* V4SeS3Te4 (Cm, No. 8): rev-vdW-DF2 formation energy -0.64 eV/atom
* Ag5Pt2 (I4/mmm): LDA (remark: doubtful: it includes the strain energy of another functional's geometry) formation energy 0.03 eV/atom
* Pb4CdTe5 (I4/mmm, No. 139): revTPSS formation energy -0.35 eV/atom
* Y3CoAg2 (P4/mmm, No. 123): r2SCAN formation energy -0.29 eV/atom
* Al4PAs3 (Amm2, No. 38): PBEsol formation energy -0.46 eV/atom
* SnSi3O8 (C2): HSE06 formation energy -2.53 eV/atom
* V7Mo (P4/mmm, No. 123): HSE06 formation energy -0.03 eV/atom
* SrLaPd2As2 (Imm2): MACE-MPA-0 (machine-learned potential) formation energy -1.13 eV/atom
* C4H12Br4FeAs (F-43m, No. 216): SevenNet-l3i5+D3(BJ) (machine-learned potential) formation energy -0.34 eV/atom
* Ag2NiGeSe4 (Pmn21): SevenNet-0 (machine-learned potential) formation energy -0.20 eV/atom
* Hf3VSe7Te (P3m1, No. 156): rev-vdW-DF2 formation energy -1.12 eV/atom
* NaLiRaSnSe4 (I-4, No. 82): PET-MAD-S 1.6 (machine-learned potential) formation energy -1.30 eV/atom
* BeHgSn2As4 (I-4, No. 82): r2SCAN formation energy -0.13 eV/atom
* HfTiSe4 (C2/c): r²SCAN+D3(BJ) formation energy -1.41 eV/atom
* Ni2SnSb (Amm2, No. 38): mBEEF (remark: doubtful: it includes the strain energy of another functional's geometry) formation energy -0.21 eV/atom
* C2H10N2O5 (P2_12_12, No. 18): LAK (remark: doubtful: it includes the strain energy of another functional's geometry) formation energy -0.89 eV/atom
* CBrN (R3m, No. 160): RPA@r²SCAN formation energy 0.45 eV/atom [expt.: CBrN (Pmmn): formation enthalpy = 33.58 kcal/mol (298 K)]
* IrAu5 (C2/m, No. 12): BLYP (remark: doubtful: it includes the strain energy of another functional's geometry) formation energy 0.26 eV/atom
* Hf2Fe3Ni4 (C2/m, No. 12): optPBE-vdW (remark: doubtful: it includes the strain energy of another functional's geometry) formation energy -0.34 eV/atom
* Li3CdIr4Rh4Al4 (P-43m, No. 215): SOGGA formation energy -0.46 eV/atom
* InAl5As3P3 (P3m1): MACE-MPA-0 (machine-learned potential) formation energy -0.48 eV/atom
* TiMo5Al2 (P-4m2): AM05 formation energy -0.27 eV/atom
* V3Mn4Ga (Pmmm, No. 47): r2SCAN (remark: doubtful) formation energy -0.28 eV/atom
* Mg6O5Se (C2/m): PBEsol formation energy -2.33 eV/atom